Within r2SCAN, Fe2Pd3Pt (No. 65) is found to have a field gradient Vzz (Fe) of 4.73 ×10²¹ V/m² and a field gradient's asymmetry (Fe) of 0.19.